First-principles data

Task: estimate the r²SCAN + spin-orbit coupling result for holes in Be2O10P3Rb in C2/c, #15 (remark: The holes are so heavy that they may hop rather than move in bands, which the calculation assumes).
Answer: Seebeck coefficient at 600 K and a carrier concentration of 1e+18 cm⁻³ 799 uV/K, Seebeck coefficient at 600 K and a carrier concentration of 1e+19 cm⁻³ 600 uV/K, Seebeck coefficient at 600 K and a carrier concentration of 1e+20 cm⁻³ 401 uV/K and Seebeck coefficient at 600 K and a carrier concentration of 1e+21 cm⁻³ 196 uV/K